1. freestanding (001)-oriented HfO2 thin film 6 cation layers thick, cut from the ferroelectric orthorhombic Pca2_1 phase, polar axis c, 1×2 cell, with 2 × (OH⁻ added on the positive face and H⁺ added on the negative face), doped with 1 Y for Hf and 1 interstitial H per 52 Å² cell, dopants in the middle layers: r²SCAN+rVV10 (remark: not checked against measurements) mean change on doping in the bond vectors of cation layer 1 (counted from the polarization's positive face) 0.01 Å, mean change on doping in the bond vectors of cation layer 2 (counted from the polarization's positive face) 0.01 Å, mean change on doping in the bond vectors of cation layer 3 (counted from the polarization's positive face) 0.04 Å, mean change on doping in the bond vectors of cation layer 4 (counted from the polarization's positive face) 0.15 Å, mean change on doping in the bond vectors of cation layer 5 (counted from the polarization's positive face) 0.49 Å, mean change on doping in the bond vectors of cation layer 6 (counted from the polarization's positive face) 0.62 Å
2. abstraction reaction MoCl4 + SiCl3 → MoCl3 + SiCl4 in the gas phase: r²SCAN-D4//ωB97X-D3(BJ) (remark: the same calculation in ωB97M-V missed its lab check on activation energies) activation enthalpy at 298 K (from separated reactants, quartet path) -2.6 kJ/mol
3. o-HfO2 [No. 29], Zr-Zr pair (Zr_Hf–Zr_Hf), charge -1, spin 1/2, about C1 symmetry, nucleus: O with 1 Hf at 2.03 Å and 2 Zr at 2.08 to 2.12 Å, 2.12 Å from the atom with the most spin: r²SCAN on HSE06 geometries (remark: the electron may be partly the host's own; in a test radical the isotropic part was over 25% off the all-electron value) isotropic ¹⁷O hyperfine coupling a 1.87 MHz, axial ¹⁷O hyperfine coupling b (A∥ = a + 2b) -1.66 MHz
4. the aqueous cleavage of the Si-O bond of Si(OH)2F-OSi(OH)3 (a cluster model of SiO2) by acid hydrolysis with H3O⁺, 1 further explicit water, etchant at 1 mol/L, associative path: ωB97M-V/C-PCM//B3LYP-D4 (remark: this method missed its lab check; with so few waters the barrier may be far off) Gibbs energy barrier at 25 °C (largest rise from the reactants or any minimum reached first) 87.2 kJ/mol, log10 of the Eyring rate per bond in s⁻¹ (25 °C, 1 mol/L of etchant) -2.5
5. β-Si3N4(0001) surface with 6.0 Si-H and 6.0 NH groups per nm², etch step (*N)2(*NH)SiH + HF(g) + H2O(g) → (*N)2SiHF···*NH2 + H2O(g) (HF adding across the Si-N back bond (to *NH), with H2O as the proton's relay), 1.50 nm² cell: r²SCAN+rVV10 highest occupied level of the slab (before the step, relative to vacuum) -5.15 eV, lowest unoccupied level of the slab (before the step, relative to vacuum) -0.64 eV, change in the cell's outward dipole (at the transition state, from the surface before the step) -0.27 e Å
6. Se-site-doped ZnSe (F-43m) with 6.9×10²⁰ Br atoms per cm³ (3.12% of that sublattice), periodic array of neutral dopants, at the undoped r2SCAN lattice, no spin-orbit coupling: HSE06 on r²SCAN geometries (remark: not checked against measurements; the sampled k-points may miss some valleys) Fermi level above the conduction band edge 1.197 eV
7. 3C-SiC, Ag substituting for Si, 3C polytype, charge -1, spin 1, about C3v symmetry, nucleus: C with 4 Si at 1.87 to 1.90 Å, 2.92 Å from the atom with the most spin, mean of 6 alike: r²SCAN on HSE06 geometries net spin on the atom (in its Voronoi cell) 0.036 electrons
8. Pca2₁ HfO2 with Y on 6.25% and V on 6.25% of the cation sites, stress-free, one quasi-random Hf28Y2V2O64 cell, lowest unconstrained path found for polarization reversal in 32 formula units: HSE06 on r²SCAN+rVV10 geometries (remark: not checked against measurements; the saddle is unconfirmed) switching barrier 6.9 meV per formula unit
9. non-crystalline WO3, reaction W-O + H2S → W-SH + H-O of one molecule with one W-O bond, at one 1.7 Å bond picked for a low product, with the attacked W bonded to 4 O, and the leaving O to 1 W: r²SCAN+rVV10 (remark: a learned potential made the glass; its cells are open ones, with large voids; the attacked bond doesn't fully break) zero-point correction to the transition-state energy (relative to the free gas and the empty glass) -0.01 eV, zero-point correction to the reaction energy (from the free gas and the empty glass) 0.09 eV
10. adsorbate-free Rh (111) facet, C atom (in C5H5Ru; bonded to H, 2 C and Ru; one of 5 alike) of reacted RuCp2 (split into C5H5Ru (on Rh) and C5H5 (on Rh)), coverage 1.01 per nm²: PBEsol ΔSCF on r²SCAN+rVV10 geometries (remark: not checked against measurements; other products may be lower) core-level C 1s binding-energy shift (relative to C bonded to H, 2 C and Ru in gaseous RuCp2, after adding the adsorbate-free surface's work function) -0.37 eV
11. a-InGaO (In:Ga = 1:5), O atom (bonded to 3 Ga; 3.86 Å from the defect) at an O vacancy holding one H (charge +1; as H on metal; the missing O was bonded to 3 Ga; nearest metals Ga at 2.0 Å, Ga at 2.1 Å, Ga at 2.2 Å, In at 3.5 Å and In at 3.7 Å): r²SCAN (remark: such values missed their lab check; a learned potential made the glass) quadrupole coupling C_Q of ¹⁷O 6.73 MHz, field-gradient asymmetry η 0.17
12. a 3-atom Cu cluster on Si(111), with one CH3 on each top Si atom, lowest flat-lying form: r²SCAN+rVV10 (remark: may include a change of the surface itself; an atom lies within the surface; the lowest form lies wholly beneath the top layer; the flat form may be barely stable, or a saddle; the flat form isn't level) shortest Cu-Cu distance within the cluster 2.67 Å, shortest distance to a surface Si atom 2.34 Å, net Bader charge on the cluster -0.12 e, net Hirshfeld spin moment on the cluster 0.0 μB, adhesion energy against the free cluster frozen in this shape (positive if bound) 4.26 eV
13. MoS2, S recoil, 2H polytype, bonded to 3 Mo, 150-atom cell at 0 K, at r2SCAN+rVV10's lattice, kicked about 3° off [10-10], 65° from pointing at a bonded neighbour, on a line that passes 1.4 Å from the Mo atom 3.7 Å ahead, one trajectory after a recoil of 15.7 eV: RPBE on r²SCAN geometries (remark: not checked against measurements) energy stored in the relaxed damage 5.85 eV
14. ZnTe, vacancy-H pair (v_Zn–H_i), charge -1, C3v symmetry, local vibrational mode: the 2nd highest of 2, a bend or wag of H across its bond to Te, 2-fold degenerate: r²SCAN harmonic wavenumber 386 cm-1, harmonic wavenumber (64-site cell, one k-point) 403 cm-1, harmonic wavenumber (D in place of the defect's H) 280 cm-1
15. amorphous In-Ga-Zn oxide (In:Ga:Zn = 3:2:1), O atom (bonded to 3 In and 1 Zn; 3.65 Å from the defect) at interstitial H (charge +1; as a hydroxyl; nearest metals In at 2.6 Å, In at 2.6 Å, Ga at 2.6 Å, Ga at 2.7 Å and In at 3.0 Å): r²SCAN (remark: such values missed their lab check; a learned potential made the glass) quadrupole coupling C_Q of ¹⁷O -1.52 MHz, field-gradient asymmetry η 0.73
16. a-InZnO (In:Zn = 1:2), O atom (bonded to 2 In and 2 Zn at 2.00 to 2.22 Å) (the higher in coupling of 2 such), defect-free, quenched sample 7: r²SCAN with semicore states (remark: such values missed their lab check; a learned potential made the glass) quadrupole coupling C_Q of ¹⁷O 2.63 MHz